Simulation summary

| compound | symmetry | case | method | result | lab value |
|---|---|---|---|---|---|
| Ce-Rh-Zn compound CeRhZn | No. 62 | spin-unpolarized | DFT (r2SCAN) | volume 19 Å³/atom | - |
| RbKAgMgF6 | No. 99 | - | DFT (r2SCAN) | net moment 0.0 μB/atom | - |
| Sr5CaSn3 | Imm2 | - | DFT (r2SCAN) | density 3.70 g/cm³; energy above competing phases 39 meV/atom; cohesive energy 3.05 eV/atom | - |
| CrI2 (chromous iodide) | No. 12 | - | r2SCAN+rVV10 | density 5.21 g/cm³; energy above competing phases 22 meV/atom; cohesive energy 2.79 eV/atom | density 5.196 g/cm³ (monoclinic); CrI2 (phase not stated): cohesive energy 2.65 eV per atom (heats of formation) |